Calculated properties

compound; symmetry; theory; result
Sc2Cu2Ge3; Cmcm; r2SCAN; "shortest Cu–Ge distance 2.38 Å; shortest Sc–Ge distance 2.83 Å"
PaF4; P-421c; r2SCAN; shortest Pa–F distance 2.28 Å